Simulation summary

We ran HSE06 on the (001) surface of Ge2TeS in P21/m (ending in S over Ge, from the bulk band edges) and found that its valence band maximum below the vacuum level is 4.92 eV. We ran r2SCAN with HSE06 band edges on aluminum on the zirconium site in triclinic Sr4Zr3TiO12 in P-1, #2 (site 1b at 0 0 0.5) (remark: further charges may be stable) and found that its number of singly occupied orbitals in the +1 charge state is 0.00, its number of singly occupied orbitals in the 0 charge state is 1 and its number of singly occupied orbitals in the -1 charge state is 0.00.